crystal & space group & case & theory & remark & A$_{iso}$(²⁹Si) [MHz] & anisotropic part b of the silicon-29 hyperfine interaction (where A∥ = a + 2b) [MHz] \\
\hline
diamond cubic Si & Fd-3m & interstitial Nb, charge +2, spin 3/2, about Td symmetry, nucleus: Si with 4 Si at 2.34 to 2.36 Å, 4.83 Å from the atom with the most spin, mean of 4 alike & DD-PBE0 on HSE06 geometries & sensitive to the k-mesh; rough, as it's sensitive to the k-mesh; the isotropic part lacks core polarization & -7.27 & -1.42 \\
4H-silicon carbide & - & O–O defect pair (O$_{i}$–O$_{C}$), 4H polytype, charge +1, spin 1/2, on the hexagonal site of C, about Cs symmetry, nucleus: Si with 4 C at 1.88 to 1.90 Å, 3.05 Å from the atom with the most spin, mean of 2 alike & r²SCAN on HSE06 geometries & this charge is never the stable one; the isotropic part lacks core polarization & -21.7 & -0.83 \\